At the ωB97M-V/SMD//B3LYP-D4 level, the solution-phase oxidation by HO2⁻ of the Ge–Si linkage in Ge(SiH3)(OH)2–SiH3 (a cluster mimicking SiGe, with water as solvent) (multistep oxidation pathway, [etchant] = 1 M, without additional explicit water) (remark: this method missed its lab check; with so few waters the separated reactants lie too high, so the etchant seems too reactive; ωB97M-V's barriers for Ge and SiGe are far above those from measured etch rates) shows a gas-phase electronic energy term in the Gibbs free energy barrier ΔG‡ at 25 °C of 67.3 kJ mol⁻¹, a continuum solvation component of the Gibbs free energy barrier at 25 °C of -19.3 kJ mol⁻¹, a ZPE part of the Gibbs barrier (25 °C) of -8.2 kJ mol⁻¹, a thermal contribution to the activation enthalpy (excluding zero-point energy) at 25 °C of 2.4 kJ mol⁻¹ and a −TΔ‡S (25 °C) of -5.3 kJ mol⁻¹. According to ωB97M-V/C-PCM//B3LYP-D4, the aqueous reaction Si(OH)3(NHCH3) + H2O → CH3(NH2) + Si(OH)4 (undissociated molecules at 1 mol/L in pure water, no explicit solvent) (remark: checked against only a few measurements) has a change in Gibbs energy on reaction at 25 °C of -50.9 kJ mol⁻¹. At the RPBE level, Al on Pd's site paired with one Pd vacancy in PdAl (space group P213) (remark: not checked against measurements) shows a binding energy of the complex for Pd vacancy and Al on Pd's site (positive = bound) of 0.08 eV. At the r2SCAN+rVV10 level, HF-treated MoO3(010) (alpha phase, bare before treatment, 0.8 molecules adsorbed per nm²) (1.29 nm² surface cell) (remark: the slab may be too thin) shows a Bader charge state (average net charge) of newly added F attached to 1 H of -0.75 e and a d_F-H (avg.), added F bound to 1 H of 0.932 Å. At the r2SCAN+rVV10//rev-vdW-DF2 level, splitting of chemisorbed AlI4 into adsorbed AlI3 and an iodine adatom on Al-terminated Al3Ta(110) (remark: the same calculation in rev-vdW-DF2 missed its lab check; a bond is so stretched that an adsorbate may be little more than its pieces) shows a transition-state energy relative to the adsorbed reactant of 0.04 eV. At the transition-state theory on r2SCAN+rVV10 level, the reaction SiHCl3 → SiHCl2* + Cl* (opening one of the surface's Si-Ge bonds) on (2×1)-reconstructed Si0.5Ge0.5(100) with each dimer atom capped by one Cl (1.22 nm² surface unit cell, gas-phase pressure of 10 Pa) (remark: this method missed its lab check on sticking probabilities; a lower path may exist; one random arrangement of the alloy; the product can fall back, so it assumes a further step that takes 1 s; with estimated vibrations) shows a common logarithm of the net per-site reaction rate in s⁻¹ at 150 °C, competition from other reactions ignored of -30.5, a common logarithm of the net per-site reaction rate in s⁻¹ at 250 °C, competition from other reactions ignored of -26.4, a common logarithm of the net per-site reaction rate in s⁻¹ at 350 °C, competition from other reactions ignored of -24.3 and a common logarithm of the net per-site reaction rate in s⁻¹ at 450 °C, competition from other reactions ignored of -22.8. At the PBE0-D3(BJ)/SMD//B3LYP-D4 level, the NH3-promoted aqueous hydrolysis of the Si-Si bond of Si(SiH3)F2-SiH3 (Si cluster model) (with 3 extra explicit water molecules and 1 M etchant, via an associative route) (remark: this method missed its lab check; the change with temperature is unreliable) shows a log10 of the Eyring rate constant per bond (s⁻¹) at 80 °C and 1 M etchant of 6.3. At the LAK on r2SCAN geometries level, ZnO (P63mc) with Hf on 6.25% of the Zn sites (2.6×10²¹ cm⁻³) (periodic array of neutral dopants, at the undoped r2SCAN lattice, no spin-orbit coupling) (remark: not checked against measurements) shows an E_F − E_C (undoped host with the same number of electrons in jellium) of 2.400 eV. According to DFT (r2SCAN), interstitial N (N_i) diffusion in Ru (space group P63/mmc) (at the highest-energy transition state for diffusion along [001], N coordinated by 3 Ru) has a QTAIM atomic charge q(N) of -0.93 e and a volume of the N atom's Bader basin of 7.3 Å³. At the r2SCAN+rVV10 level, a free-standing (010) film of 8 cation layers cut from antipolar orthorhombic (Pbca) Hf0.5Zr0.5O2 (indexed on a 10.0 × 5.2 × 5.1 Å cell, Hf and Zr in alternate planes, bare) (remark: not checked against measurements) shows an average nearest-neighbour bond length in cation plane 7 starting from the higher-vacuum-level face of 2.132 Å and an average nearest-neighbour bond length in cation plane 8 starting from the higher-vacuum-level face of 2.063 Å. At the RPBE//rev-vdW-DF2 level, the reaction AlHF* → AlH* + F* on Al/Ni-terminated NiAl(110) (remark: this method puts whole depositions too far uphill) shows an energy change of the surface reaction, each species adsorbed on its own of 0.84 eV. According to TASK on r2SCAN geometries, Bi-doped 4H-SiC (P6₃mc, 1.0×10²¹ cm⁻³, 2.08% of Si sites substituted) (neutral dopant in a periodic supercell, quasi-cubic site with 4 C neighbors, undoped r2SCAN lattice parameters, 3m site symmetry, without SOC) (remark: not checked against measurements; another form is close in energy, and other methods may prefer it) has a majority-spin energy shift due to doping of the lowest-lying state of the split conduction band bottom of -0.682 eV, a spectral weight carried by the lowest component of the split majority-spin conduction band edge of 11 %, a doping-induced conduction band edge shift ΔE_c for the second split level from the bottom (majority spin) of -0.065 eV, a spectral weight of the second-lowest level into which the conduction band edge splits (majority spin) of 65 %, a shift on doping of the third-lowest level into which the conduction band edge splits (majority spin) of 0.088 eV and a spectral weight of the third-lowest level into which the conduction band edge splits (majority spin) of 19 %. At the harmonic transition-state theory on RPBE//rev-vdW-DF2 level, the reaction SiH2* → SiH* + H* on Si-terminated Mo5Si3(110) shows a lg(k_fwd/s⁻¹) at 200 °C of 10.3, a lg(k_fwd/s⁻¹) at 300 °C of 10.7, a lg(k_fwd/s⁻¹) at 400 °C of 10.9 and a common logarithm of the rate constant of the back reaction in s⁻¹ per site, at 300 °C and unit coverages of 8.7. At the r2SCAN+rVV10 level, Si(110), with one H on each top Si atom, after adsorbing 9.6 H per nm² (1.25 nm² cell) (remark: a rebuilt layer, which a real surface needn't reach; from a provisional projection) shows a back-bond strength as mean ICOHP before modification, Si–Si bonds that stay intact at surface Si bonding to 1 added H of -5.54 eV and an average back-bond ICOHP to Si after surface modification (unbroken bonds, surface Si with 1 added H) of -5.59 eV. According to r2SCAN+rVV10, a free-standing (100) film of 6 cation layers cut from brookite (Pbca) TiO2 (indexed on a 9.2 × 5.4 × 5.1 Å cell, at -2% biaxial strain, bare) (remark: not checked against measurements) has a vertical distance from cation layer 1 to cation layer 2, counted from the surface and averaged over the upper and lower faces of 2.344 Å, a vertical distance from cation layer 2 to cation layer 3, counted from the surface and averaged over the upper and lower faces of 2.269 Å and a vertical distance from cation layer 3 to cation layer 4, counted from the surface and averaged over the upper and lower faces of 2.400 Å. According to r2SCAN with spin–orbit coupling + Boltzmann transport with a constant relaxation time, NiAsSe (space group P213) (geometry optimized at the r²SCAN level) (remark: the same calculation in r2SCAN missed its lab check on Hall coefficients for a constant mean free path; the mean Hall coefficient's sign depends on the scattering that is assumed) has an ordinary R_H at 295 K (low-field limit, negative if electron-like) of -2.33 ×10⁻¹⁰ m³/C. At the scalar-relativistic Hartree-Fock level, a single gas-phase pair of neutral Ca and Mn atoms (lowest electronic state found, head-on collision, vs. center-of-mass energy) (remark: not checked against measurements) shows a closest-approach distance at 1 eV of 2.783 Å, a closest-approach distance at 3 eV of 2.274 Å, a closest-approach distance at 10 eV of 1.680 Å, a closest-approach distance at 30 eV of 1.260 Å, a closest-approach distance at 100 eV of 0.931 Å and a closest-approach distance at 300 eV of 0.699 Å. According to r2SCAN+rVV10//rev-vdW-DF2, CH3N(CH2)CH2O* → CH3N(CH2)CHO* + H* on Cu(111) (remark: not checked against measurements) has an energy change of the surface reaction, each species adsorbed on its own of -0.19 eV. According to DFT (r2SCAN), antipolar orthorhombic (Pbca) HfO2 with Lu on 12.5% of the cation sites and compensating vacancies on 3.12% of the O sites (stress-free, one quasi-random Hf28Lu4O62 cell) (remark: not checked against measurements) has a computed VBM–CBM gap (counting any defect levels) of 4.40 eV. According to PW6B95-D3(BJ)//ωB97X-D3(BJ), the gas-phase proton-transfer reaction Al(C2H5)3 + CH3OH → Al(C2H5)2(CH3O) + C2H6 (remark: the same calculation in ωB97M-V missed its lab check on activation energies) has a 298 K activation enthalpy for the singlet channel measured from the separated-reactant asymptote of -23.5 kJ mol⁻¹. According to DFT (r2SCAN), an O atom (bonded to 1 In and 2 Ga; 3.33 Å from the defect) at interstitial H (charge +1; as a hydroxyl; nearest metals Ga at 2.3 Å, Ga at 2.6 Å, In at 2.7 Å, Ga at 2.9 Å and Ga at 3.1 Å) in low-density non-crystalline InGaZnO4 (mass density 4.75 g/cm³) (remark: not checked against measurements; a learned potential made the glass; includes a lasting rearrangement of the glass; without the cell's charged background, about 0.2 eV higher per unit of positive charge; with the core hole its sign may differ) has an O 1s binding energy shift in the initial-state approximation, relative to the O mean in the pristine film of 0.12 eV and an O 1s binding energy shift in the initial-state approximation, relative to the same atom without the defect of 0.37 eV. According to LC-ωPBE-D3(BJ)/SMD//B3LYP-D4, the solution-phase oxidation by HO2⁻ of the Si–Ge linkage in Si(GeH3)2(OH)–GeH3 (a cluster mimicking SiGe, with water as solvent) (stepwise oxidative pathway, 1 M etchant, 3 added explicit waters) (remark: this method missed its lab check) has a Gibbs free energy of association of the separated reactants into the reactant complex at 25 °C of -15.0 kJ mol⁻¹, a free energy of the Si–O bond-forming transition state TS1 relative to the isolated reactants at 25 °C of 29.0 kJ mol⁻¹, a free energy of the adduct intermediate relative to the isolated reactants at 25 °C of 17.5 kJ mol⁻¹, a free energy of the second transition state (formation of the Ge-O bond, cleavage of the Si-Ge and O-O bonds and hydrogen transfer) with respect to the isolated reactants at 25 °C of 42.5 kJ mol⁻¹ and a ΔG of the product complex vs. separated reactants (25 °C) of -440.8 kJ mol⁻¹. According to r2SCAN+rVV10, vacancy-compensated Ca-doped Pca2₁ Hf0.5Zr0.5O2, Ca on 6.25% of cation sites and vacancies on 3.12% of O sites ((001) film, 0% biaxial strain, Hf15Zr15Ca2O62 SQS cell, single domain, axis 1 = long axis, axis 3 ∥ P (fluorite reference)) (remark: not checked against measurements) has a piezoelectric tensor element e33 of -1.20 C/m2, a piezoelectric tensor element e31 of -0.91 C/m2, a piezoelectric tensor element e32 of -1.56 C/m2, a piezoelectric tensor element e15 of -0.14 C/m2 and a piezoelectric tensor element e24 of 0.60 C/m2. According to PBEsol ΔSCF on r2SCAN+rVV10 geometries, a surface Mo atom (bonded to 2 O and 10 Mo, and to C of the adsorbate; 1.1 Å below the adsorbate-free surface's top heavy atom) beside reacted AlMe3 (split into C2H6Al (on O) and CH3 (on Mo)) on Mo(110), with half a layer of O in threefold hollows (2×1) (coverage 0.89 per nm²) (remark: its lab check passed, but had no case like this; other products may be lower) has a Mo 3d5/2 BE (vs. E_F, one-point calibration to experiment) of 228.32 eV and a Mo 3d5/2 binding energy shift relative to the substrate peak of 0.43 eV.